Calculated properties

Compound	Symmetry	Theory	Remark	Formation energy from the elements [eV per atom]
CoAgInSb	P2/m, No. 10	DFT-LDA	doubtful: it includes the strain energy of another functional's geometry	0.16